First-principles data

Formula	Space group	System	measured	Theory	Remark	Result
Ge2PBr	-	Si replacing P (Si_P) in a sheet, in-plane biaxial strain ε = +2%, substitution fraction 1/8	-	PBE	doubtful: it includes the strain energy of another functional's geometry	ΔE_sub 1.16 eV
NiAs-type CrSb	P63/mmc	(11-20) surface, 8.0 Å film	-	PBE	-	surface energy per unit area 1.02 J/m2
AlGaInScS6	R3	Mg replacing Ga (Mg_Ga), 1 out of 4	-	WC	doubtful	total magnetization of the cell 0.370 Bohr magnetons; maximum site-projected spin moment 0.017 Bohr magnetons
LaB3C3	R3m	-	-	LDA	-	calculated energy band gap 0.00 eV
lead sulfide(10-10)	P6_3mc	t_film = 10.7 Å	PbS (Fm-3m): ionisation energy 5 eV (photoemission threshold)	PW91	-	VBM depth below vacuum 5.01 eV
CdSiNSb(11-20)	P3m1	t_film = 5.9 Å	-	PBE	-	VBM depth below vacuum 4.84 eV
ordered ZnS0.5Se0.5(11-20)	R3m	t_film = 7.8 Å	-	PBE	-	VBM depth below vacuum 5.83 eV
Sr2ZrNbO6	P4/m	-	-	PBE	doubtful: it includes the strain energy of another functional's geometry	formation energy per atom -3.03 eV per atom